transition-state theory on rev-vdW-DF2//r2SCAN+rVV10 (no better than guessing on published processes) gives the initial uptake of RuO4 after the inhibitor bis(dimethylamino)dimethylsilane (100 Pa; a layer with a one-molecule gap in each cell wherever it stays, which leaves SiOCH with none) on bare Cu(111) versus methylated amorphous SiO2 (a model of SiOCH), with 2.8 Si-CH3 and 1.4 OH per nm² (precursor at 10 Pa) (remark: this method missed its lab check on sticking probabilities; first steps on ideal surfaces, not a film's selectivity; one patch of a glass that a learned potential made; the slab may have a lower form; this approach missed its lab check on selectivity; uptake on Cu(111) may be too high; uptake on SiOCH may be too low) a log10 of the uptake rate on Cu(111) over that on SiOCH (150 °C) of 13.8, a log10 of the uptake rate on Cu(111) over that on SiOCH (250 °C) of 11.9 and a log10 of the uptake rate on Cu(111) over that on SiOCH (350 °C) of 10.6.